Compound & Symmetry & Case & Theory & Result \\
\hline
corundum-type In2O3 & R-3c, #167 & +2.25% shear strain between [1-100] and [11-20] & DFT (PBEsol) & total energy per atom referenced to zero strain 1.337 meV atom⁻¹; shearing stress 1.479 GPa \\
Tl3AsS3 & R3m, #160 & +1.6% biaxial strain in the (0001) plane, other dimensions held & DFT (PBEsol) & total energy per atom referenced to zero strain 1.863 meV atom⁻¹; average in-plane stress (tensile positive) 0.744 GPa \\
monoclinic BaBiO3 & C2/m, #12 & +3% uniaxial strain along [001] & DFT (PBEsol) & total energy per atom referenced to zero strain 6.799 meV atom⁻¹; uniaxial tensile stress (negative in compression) 4.571 GPa \\
HfSn4S8Se2 & C2/m & +3% biaxial strain in the (001) plane, other dimensions held & r2SCAN+D3(BJ) & total energy per atom referenced to zero strain 15.93 meV atom⁻¹; average in-plane stress (tensile positive) 3.461 GPa \\
aluminum gallium nitride Al5Ga3N8 & C222, #21 & +0.75% uniaxial strain along [100] & DFT (PBEsol) & total energy per atom referenced to zero strain 0.684 meV atom⁻¹; uniaxial tensile stress (negative in compression) 3.478 GPa \\
Na4Cd4P2BiSb & Pm, #6 & +1.12% shear strain between [100] and [010] & DFT (PBEsol) & total energy per atom referenced to zero strain 0.174 meV atom⁻¹; shearing stress 0.210 GPa \\
layered perovskite Sr2Nb2O7 & Cmc21, #36 & -2% uniaxial strain along [100] & SevenNet-0 (machine-learned potential) & total energy per atom referenced to zero strain 3.080 meV atom⁻¹; uniaxial tensile stress (negative in compression) -3.182 GPa \\
Li3AsO4 & P-43n, #218 & -1.5% biaxial strain in the (001) plane & PET-OMAD-S (machine-learned potential) & total energy per atom referenced to zero strain 1.980 meV atom⁻¹; average in-plane stress (tensile positive) -2.131 GPa \\